- LiZnAlS₃ [Cmc2₁]: r2SCAN+rVV10 mean surface energy of the equilibrium shape 0.58 J/m², share of the equilibrium shape on its main form of face 41 %, flatness of the equilibrium shape 2.02, formation energy of a 5 nm particle -1.180 eV per atom
- PbNi37O38 [R-3]: r2SCAN+U bulk modulus 205 GPa
- Zn3Al2Sn3N8 [Pc]: DD-RSH-CAM with spin-orbit coupling theoretical band gap 2.32 eV
- Zr₃Pb₂B₄ [P-6m2]: r2SCAN meta-GGA shear modulus 81 GPa, Young's modulus 191 GPa
- tungsten sulfoselenide [Pnma]: r2SCAN meta-GGA volume 20.6 Å³ per atom
- aluminium phosphide [P-3m1]: r2SCAN+rVV10 bulk modulus 41 GPa; vs measured: AlP (F-43m): bulk modulus = 95 GPa
- GaAl₂Se₃ [P-3c1]: r2SCAN+D4 bulk modulus 29 GPa
- pyrochlore silver antimonate, ion: Ag, by: vacancy, directions: 1: a learned potential (on structures that it relaxed and DFT didn't) migration barrier for Ag by vacancies along the easiest path, by a learned potential 0.53 eV
- SrNi₂P₄ [I4/mmm], (312) slab, non-spin-polarized: r2SCAN meta-GGA surface energy 0.84 J/m²
- LiCaAlN₂ [P2/m]: HSEsol formation energy -1.13 eV per atom
- Ba₂Ag₅Ga₃ [P-4m2]: r2SCAN meta-GGA density 7.18 g/cm³, energy above competing phases 24 meV/atom, cohesive energy 2.98 eV/atom, states at Fermi level 0.39 per eV per atom
- CdScHf₂N₂ [P6₃/mmc], V(N) (q = 0): DFT-LDA change of the net moment by a vacancy 0.00 μB
- CoGa₂Al [Cmcm], (112) slab: r2SCAN meta-GGA surface energy 1.32 J/m²
- InNb₅Te₃ [Cm]: r2SCAN+rVV10 density 8.29 g/cm³, energy above competing phases 61 meV/atom, cohesive energy 5.17 eV/atom, states at Fermi level 0.43 per eV per atom
- Cu₃ZnInSnO₆ [C2]: HSEsol theoretical band gap 1.93 eV
- Al2GeO5 [Pnnm]: r2SCAN meta-GGA density 3.79 g/cm³, energy above competing phases 22 meV/atom, cohesive energy 5.90 eV/atom